First-principles data

| Crystal | Symmetry | Theory | ΔE_f [eV/atom] |
|---|---|---|---|
| IrNiSr2O6 | C2/m, #12 | r²SCAN+U | -2.01 |
| BePt | P2_13, #198 | GGA-PBE | -0.63 |